Calculated properties

## monoclinic Al4AsN3 (Cm, no. 8)
MS-B86bl results
V/N: 13.3 Å3/atom

## rhombohedral BGa2In2Sb5 (R3m, no. 160)
DFT-PBEsol results
V/N: 28.8 Å3/atom

## AgCu2S2O10 (C2/m), at 2.5 GPa
N12 results
remark: doubtful: a label or description may not fit the structure that was computed
V/N: 11.5 Å3/atom

## cubic O8Pb6Si (F-43m, no. 216)
DFT (r2SCAN) results
V/N: 20.1 Å3/atom